MoSSe (space group P-6m2) (applied [11-20]–[1-100] shear of +6.75%) was studied in PBE+rVV10L, where its mean electron mass equals 0.64 m_e.

LaTiNO2 (space group Pmma) was studied in DFT-PBEsol, where its mean electron mass equals 0.44 m_e.

Within DFT (LDA), Sr2YInSe5 (space group Cmc21) is found to have a mean electron mass of 0.19 m_e.

Within DFT-PBE, Hf8O13 (space group R-3) ((10-10) biaxial strain, ε = +0.8%) (remark: doubtful) is found to have a mean electron mass of 0.72 m_e.

Within PBE+D3(BJ), In2SeS (space group P-6m2) is found to have a mean electron mass of 0.10 m_e.

Within DFT-PBE, ScYAlN3 (space group I4mm) is found to have a mean electron mass of 0.23 m_e.

HfSi2N4 (space group P21/m) was studied in GFN1-xTB (tight binding) (remark: doubtful), where its mean electron mass equals 5.16 m_e.

CdF2 (space group P42/mnm) ((001) biaxial strain, ε = +1.2%) was studied in DFT-PBE, where its mean electron mass equals 0.43 m_e. When unstrained CdF2 (Fm-3m) is measured, the electron mass is 0.4 m_e.

Ta2O5 (space group Pmm2) ((001) biaxial strain, ε = -2%) was studied in DFT-r2SCAN, where its mean electron mass equals 0.60 m_e.

Within DFT-r2SCAN, Li2Sr6SbAsO12 (space group R-3) ((11-20) biaxial strain, ε = -1.6%) is found to have a mean electron mass of 0.46 m_e.

CsCu2Br3 (space group Cmcm) (+0.5% axial strain in the [010] direction) was studied in PBE+D3(BJ), where its mean electron mass equals 0.33 m_e.

Within WC, ScInN2 (space group P4/mmm) is found to have a mean electron mass of 0.12 m_e.

In3Al2P5 (space group I-4m2) ((001) biaxial strain, ε = -1%) was studied in DFT-PBEsol, where its mean electron mass equals 0.16 m_e.

2H-WTe2 ((0001) biaxial strain, ε = -1.5%) was studied in rev-vdW-DF2, where its mean electron mass equals 0.38 m_e.

Within DFT-r2SCAN, thortveitite-type Mg2As2O7 (space group C2/m) is found to have a mean electron mass of 0.42 m_e.

Within DFT-r2SCAN, an isolated sheet of Ga2SeS (remark: doubtful) is found to have a mean electron mass of 0.46 m_e.